r2SCAN predicts that SmIr3B2 (P6/mmm) has a mean interband ε2 from 800 to 2500 nm of 29.
r2SCAN predicts that Mg6Au10Zn (P-31m) has a mean interband ε2 from 800 to 2500 nm of 61.
r2SCAN predicts that Sc2Pd9Ag (P4/mmm) has a mean interband ε2 from 800 to 2500 nm of 30.
r2SCAN predicts that YCuSi2 (P2_1/m) has a mean interband ε2 from 800 to 2500 nm of 43.
r²SCAN+rVV10 predicts that La2IrCl (R-3m) has a mean interband ε2 from 800 to 2500 nm of 15.
r2SCAN gives Ti4CuC2 (Cmcm) a mean interband ε2 from 800 to 2500 nm of 33.
r2SCAN predicts that Ti3Fe4Al (P4/mmm) has a mean interband ε2 from 800 to 2500 nm of 14.
r2SCAN gives BaCa3Pd (Pm-3m) a mean interband ε2 from 800 to 2500 nm of 25.
r2SCAN predicts that YNiCuSn2 (I-4m2) has a mean interband ε2 from 800 to 2500 nm of 18.
r2SCAN gives hexagonal C40 titanium disilicide a mean interband ε2 from 800 to 2500 nm of 27.
r2SCAN predicts that PdCu8 (I4/mmm) has a mean interband ε2 from 800 to 2500 nm of 31.
r2SCAN predicts that La2MoC2 (P4_2/mnm) has a mean interband ε2 from 800 to 2500 nm of 31.
r2SCAN predicts that Pd2Au3In2 (C2/m) has a mean interband ε2 from 800 to 2500 nm of 24.
r2SCAN gives Nb4As3 (Cmcm) a mean interband ε2 from 800 to 2500 nm of 45.
r²SCAN+rVV10 gives Y4Bi3As (Cmmm) a mean interband ε2 from 800 to 2500 nm of 9.2.
r2SCAN gives Y2Ni3PdAs4 (P-4m2) a mean interband ε2 from 800 to 2500 nm of 34.
r2SCAN gives Ti3MoPd2 (Cmmm) a mean interband ε2 from 800 to 2500 nm of 38.
r2SCAN gives TaRuPt2 (I4/mmm) a mean interband ε2 from 800 to 2500 nm of 36.
r2SCAN gives Rh3Cu7 (C2/m) a mean interband ε2 from 800 to 2500 nm of 58.
r2SCAN gives Ti2NbSi (Cmcm) a mean interband ε2 from 800 to 2500 nm of 42.
r2SCAN gives Hf5MnZn4 (P4/mmm) a mean interband ε2 from 800 to 2500 nm of 27.
r2SCAN gives La3Pd2Pt2Ge4 (Immm) a mean interband ε2 from 800 to 2500 nm of 30.
r2SCAN predicts that Ru2MnSi (P4/mmm) has a mean interband ε2 from 800 to 2500 nm of 27.
r2SCAN predicts that Ta2FeB2 (Immm) has a mean interband ε2 from 800 to 2500 nm of 35.